DFT results

triclinic Ru4SeCl9Br2 (P1, triclinic), intermediate defect pair; r2SCAN+D3(BJ); shortest distance between the two Se atoms 5.109 Å
(110) tetragonal Pd3RuSc4 surface (P4/mmm, tetragonal), 6.8 Å thick film; PBEsol; work function 3.95 eV
monoclinic Re2Mo3S10 (Cm, monoclinic); rVV10 (remark: doubtful: the average over energy may be far from the value at the Fermi level itself, and can even change the other way); density of states within about 0.4 eV of the Fermi level 0.433 states/eV per atom
orthorhombic ordered SnGe1.5Si0.5N4 (Imm2, orthorhombic), point defect Bi_Ge (4-fold site), site fraction 1/6; HSE06; computed widest gap near the Fermi level 0.273 eV; computed gap between filled and empty levels 0.000 eV